First-principles data

Calculations on the reaction Zr(NMe2)4 → C8H23N4Zr* + H* (by C-H scission; Zr(NMe2)4 = tetrakis(dimethylamido)zirconium) at a full inhibitor layer of acetic acid (bound by AcOH → C2H3O2* + ½ H2; 7.4 per nm²) on bare tungsten(110) (1.48 nm² supercell) with r2SCAN+rVV10 (remark: the inhibitors move aside, over an unknown barrier) yield a Bader charge of the reacting W atom at the transition state of 0.16 e, a Bader charge of the reacting C atom at the transition state of 0.55 e and a Bader charge of the reacting H atom at the transition state of -0.25 e.
Calculations on the reaction Si2H6(g) → Si2H5* + H* (dissociative adsorption; Si2H5 goes to the Ge atom and H to the Sn atom) at the two atoms of one dimer (bare Ge and bare Sn) on H/Ge(001)-(2×1), H-covered everywhere but the reaction site (2.56 nm² surface cell) with transition-state theory on RPBE//r2SCAN+rVV10 (remark: r2SCAN+rVV10 missed its lab check on barriers; a lower path may exist) yield a log10 of the reaction rate per free site in s⁻¹ from the gas at 1 Torr and 300 °C of -8.5, a log10 of the reaction rate per free site in s⁻¹ from the gas at 1 Torr and 400 °C of -6.9 and a log10 of the reaction rate per free site in s⁻¹ from the gas at 1 Torr and 500 °C of -5.7.
Calculations on the (110) twin boundary in C54 TiSi2 (with a the shortest axis and c the longest) with RPBE (remark: not checked against measurements; a lower structure may exist) yield a specific grain boundary energy of 0.901 J m-2.
With ωB97M-V//r2SCAN+rVV10, we obtain for the reaction O-H* + AlMe3 → O-AlMe2* + CH4 (AlMe3 = trimethylaluminium) at a full inhibitor layer of (dimethylamino)trimethylsilane (bound by SiMe3(NMe2) + H* → SiC3H9* + C2H7N; 2.8 per nm²) on amorphous SiO2 surface with an OH density of 4.1 nm⁻² (1.45 nm² supercell) (remark: not checked against measurements; one patch of a glass that a learned potential made; the slab has a lower form) a transition-state energy relative to the separated reactants of 0.43 eV, a ΔE‡ (from the adsorbed state) of 1.05 eV, a transition-state energy difference between the inhibited and uninhibited surfaces (inhibited − uninhibited, each at its best site) of 1.15 eV, an energy of the adsorbed products relative to the separated reactants of -1.77 eV and a ΔE, separated reactants → separated products of -1.81 eV.
With LDA, we obtain for TiO2 in the α-PbO2 structure with 1 Ti replaced by Ca and 1 oxygen vacancy in a cell of 12 formula units (most stable of the configurations tested, unstressed) (remark: the same calculation in r2SCAN+rVV10 missed its lab check; the rutile cell is partly reconstructed; the rutile cell can't hold a distortion that may lower it; the α-PbO2-type cell is partly reconstructed; these methods wrongly put other TiO2 phases below rutile; the α-PbO2-type cell's phonons weren't tested) an energy difference ΔE relative to the rutile structure of -47.9 meV per formula unit.
Calculations on a cadmium substitutional on aluminum (CdAl) in AlN (total magnetic moment 2 μB for q = +1 and 1 μB for q = 0) with HSE06 (remark: such barriers missed their lab check, and real ones can be far lower) yield a classical barrier for hole capture at charge state 0 (configuration-coordinate diagram) of 0.01 eV and a Marcus barrier for valence-band hole capture by the 0 charge state of 0.01 eV.
Calculations on the gas-phase dissociation PhPO3H2⁺ → C6H6O3P (SMILES [O]P(=O)(O)c1ccccc1) + H⁺ (parent molecule: phenylphosphonic acid) with ωB97M-V//ωB97X-D3(BJ) (remark: not checked against measurements) yield a ΔE of dissociation at 0 K of 9.10 eV.
Calculations on Nb (Im-3m, No. 229) (tensile loading in the [100] direction, uniaxial stress state) with r2SCAN (remark: not checked against measurements; in r2SCAN an instability sets in before the peak) yield an engineering strain corresponding to the ideal tensile strength of 17.5 %.
Calculations on N-doped m-ZrO2 (P21/c), 3.12% of anion sites substituted, with 1.56% compensating O vacancies (lattice-matched to the (111) plane of the polar phase at -2% biaxial strain, in its own lowest-energy orientation, Zr32O61N2 supercell) with PBEsol (remark: not checked against measurements; the monoclinic phase is strongly distorted) yield a theoretical Eg (counting any defect levels) of 3.3 eV.
Calculations on a Zn atom (bonded to 4 O; to 5 O without the defect; 2.60 Å from the defect) at an O vacancy holding one H (charge +1; as H on metal; the missing O was bonded to 2 In and 2 Zn; nearest metals Zn at 1.8 Å, In at 2.2 Å, In at 2.4 Å, Zn at 2.6 Å and Zn at 3.0 Å) in amorphous In-Zn oxide (In:Zn = 1:3) with HSE06 on r2SCAN geometries (remark: such values missed their lab check; a learned potential made the glass) yield a ⁶⁷Zn quadrupolar coupling constant C_Q of 23.4 MHz.
Calculations on an O atom (bonded to 3 In and 1 Ga; to 2 In and 1 Ga without the defect; 3.51 Å from the defect) at interstitial H (charge +1; as a hydroxyl; nearest metals Ga at 2.4 Å, In at 2.7 Å, Ga at 2.8 Å, In at 2.9 Å and In at 3.1 Å) in amorphous In-Ga oxide (In:Ga = 1:1) with r2SCAN (remark: not checked against measurements; a learned potential made the glass; includes a lasting rearrangement of the glass; without the cell's charged background, about 0.2 eV higher per unit of positive charge; with the core hole its sign may differ) yield an O 1s binding energy shift in the initial-state approximation, relative to the O mean in the pristine film of 0.21 eV and a change in the atom's initial-state O 1s binding energy on introducing the defect of 0.50 eV.
With PBEsol, we obtain for migration of the chromium interstitial in HfZrO4 (Pc, No. 7) (an ordered alloy, path: the lowest for long-range travel along one line, charge 0) (remark: a change of spin could lower the barrier; a rival form or path lies close; the supercell may bias an open shell's anisotropy; not checked against measurements) a strain derivative of the migration barrier for biaxial strain in the (001) plane (tensile positive) of -142 meV/% and a change in migration barrier per unit tensile strain, uniaxial stress along [100] of -68 meV/%.
With ωB97M-V//ωB97X-D3(BJ), we obtain for gaseous Cu(NH2)(acac) (name: (acetylacetonato)(amido)copper) (remark: not checked against measurements; the double hybrid and the other functionals disagree) an electron affinity (vertical) of 0.79 eV, an adiabatic electron affinity (EA_a) of 1.53 eV and an anion VDE of 2.49 eV.
With PBE0-D3(BJ)//ωB97X-D3(BJ), we obtain for Cl-atom loss on electron ionization of gaseous MnCl(CO)5 (products: Mn(CO)5⁺ + Cl + 2 e⁻) (remark: not checked against measurements) a 0 K thermochemical threshold energy of 10.64 eV.
Calculations on SiH3N(CH3)2(ads) → SiH2N(CH3)2(ads) + H(ads) on the Mo(110) surface with harmonic transition-state theory on rev-vdW-DF2 (remark: this method missed its lab check on barriers; it probably has a faster way to split) yield a log10 of the rate constant of the forward reaction in s⁻¹ at 200 °C of 12.9, a log10 of the rate constant of the forward reaction in s⁻¹ at 300 °C of 12.9, a log10 of the rate constant of the forward reaction in s⁻¹ at 400 °C of 13.0, a log10 of the reverse rate coefficient in s⁻¹ per surface site at 300 °C, for unit coverages of the reacting species of 9.8 and a log10 of the fraction of gas-phase collisions with the surface that lead to reaction at 300 °C of 0.0.
With BEEF-vdW on rescaled rev-vdW-DF2 geometries, we obtain for substitutional Zn at the Ir site 3.5 Å below the Si-terminated IrSi(011) surface (axes chosen so that b < a < c) (remark: the same calculation in rev-vdW-DF2 missed its lab check on pure metals; a whole plane shifted sideways, so it may depend on the slab's size) a substitutional energy of Zn at the Ir site (μ_Zn and μ_Ir from the pure solids) of 1.07 eV.